Calculated properties

Within ωB97M-V/SMD//B3LYP-D4 with no outer waters, aqueous [Al(OH)(H2O)5]²⁺ (octahedral, singlet) is found to have a partial charge on Al from IAO population analysis of 1.54 e, an average intrinsic atomic orbital (IAO) charge per coordinated water molecule of 0.22 e, a sum of IAO atomic charges over the OH ligand of -0.62 e and a charge of the most positive hydrogen atom in the intrinsic atomic orbital basis of 0.454 e.
Within ωB97M-V/SMD//B3LYP-D4 with no outer waters, [Al(C$_2$H$_5$O$_7$P$_2$)(OH)(H$_2$O)$_3$]⁻ in aqueous solution (octahedral, singlet, ligand bound by 2 phosphoryl O, protonated at alcohol O and phosphoryl O; ligand, in any protonation state: 1-hydroxyethane-1,1-diphosphonate) is found to have a partial charge on Al from IAO population analysis of 1.43 e, an intrinsic atomic orbital charge on the 1-hydroxyethane-1,1-diphosphonate ligand of -2.38 e, an average intrinsic atomic orbital (IAO) charge per coordinated water molecule of 0.16 e, a sum of IAO atomic charges over the OH ligand of -0.54 e and a charge of the most positive hydrogen atom in the intrinsic atomic orbital basis of 0.445 e.
the [Al(C$_6$H$_5$O$_7$)(H$_2$O)$_3$] species in an aqueous medium (octahedral, singlet, ligand bound by 1 alcohol O and 2 carboxyl O, protonated at carboxyl O; ligand, in any protonation state: citrate) was studied in ωB97M-V/SMD//B3LYP-D4 with no outer waters, where its partial charge on Al from IAO population analysis equals 1.47 e, its intrinsic atomic orbital charge on the citrate ligand equals -2.11 e, its average intrinsic atomic orbital (IAO) charge per coordinated water molecule equals 0.21 e and its charge of the most positive hydrogen atom in the intrinsic atomic orbital basis equals 0.452 e.